Calculated properties

Compound, Symmetry, System, Functional, Remark, Result
α-Al₂O₃, #167, "Cl–C complex (Cl_O–C_O), charge 0, spin 1/2, about C1 symmetry, nucleus: Al with 5 O at 1.78 to 2.03 Å and 1 Cl at 2.28 Å, 4.86 Å from the atom with the most spin", HSE06 hybrid DFT, "the sign means little, as η is near 1", quadrupole coupling constant C_Q(²⁷Al) 5.03 MHz; η 0.92
AlN (aluminum nitride), -, "Ag incorporated on the Al sublattice (Ag_Al), charge 0, spin 1, about C1 symmetry, nucleus: Al with 4 N at 1.87 to 1.89 Å, 1.87 Å from the atom with the most spin, the higher in axial coupling's size of 2 such", r²SCAN on HSE06 geometries, -, quadrupole coupling constant C_Q(²⁷Al) -2.68 MHz; spin-up minus spin-down electron count in the atom's Voronoi cell 0.001 electrons